We ran PBEsol on ordered Ba2Sn0.5Si0.5S4 (Pm, #6) (remark: doubtful) and found that its hole mass (harmonic mean over directions) is 0.521 m_e.
When BaSrW2O8 (I-4) is calculated with mTASK (remark: doubtful), the hole mass (harmonic mean over directions) is 2.917 m_e.
We ran PBEsol on Ba2CaPbS4 (P2/m, #10) (remark: doubtful) and found that its hole mass (harmonic mean over directions) is 0.589 m_e.
We ran LDA on CaIn2SnO6 (R3, #146) and found that its hole mass (harmonic mean over directions) is 2.979 m_e.
When Co2SbAsS2 (P21, #4) is calculated with r2SCAN+rVV10, the hole mass (harmonic mean over directions) is 0.528 m_e and the energy of mixing from CoAsS and CoSbS in the Pca21 structure is 23.95 meV/atom.
When ordered SrS0.75Se0.25 (Pm-3m, #221) is calculated with PBEsol, the hole mass (harmonic mean over directions) is 0.465 m_e, the shear modulus (Hill average) is 33.12 GPa, the Young's modulus (Hill average) is 81.70 GPa, the elastic constant C11 is 118.3 GPa and the elastic constant C12 is 17.44 GPa.
When CaGa2Se2Te2 (C2, #5) is calculated with LDA, the hole mass (harmonic mean over directions) is 1.021 m_e.
We ran r²SCAN on Zn2AsN3 (Cmc21, #36) and found that its hole mass (harmonic mean over directions) is 0.930 m_e and its highest zone-centre vibration of the computed cell is 812.2 cm⁻¹.
We ran PBEsol on Sr3CaS3O (P4/mmm) and found that its hole mass (harmonic mean over directions) is 0.916 m_e, its shear modulus (Hill average) is 39.30 GPa, its Young's modulus (Hill average) is 96.57 GPa, its highest zone-centre vibration of the computed cell is 270.2 cm⁻¹, its Poisson's ratio (Hill average) is 0.229 and its longitudinal speed of sound in a polycrystal is 5.544 km/s.
We ran WC on LiYTe2 (I41/amd, #141) and found that its hole mass (harmonic mean over directions) is 0.306 m_e, its shear modulus (Hill average) is 25.77 GPa, its Young's modulus (Hill average) is 64.10 GPa, its elastic constant C11 is 117.9 GPa and its elastic constant C12 is 19.83 GPa.
When ordered Cu2MgSi0.5Ge0.5S4 (Pm, #6) is calculated with r2SCAN+rVV10, the hole mass (harmonic mean over directions) is 0.762 m_e.
When Li2BaSe2 (P-3m1) is calculated with WC, the hole mass (harmonic mean over directions) is 0.489 m_e.